compound  space group  functional  net magnetization [Bohr magnetons per atom]
K$_2$LiCaAg  P4/nmm, no. 129  DFT (r2SCAN)  0.00
Mn$_3$Pd$_3$Si$_2$As  P-62m, no. 189  DFT (r2SCAN)  1.14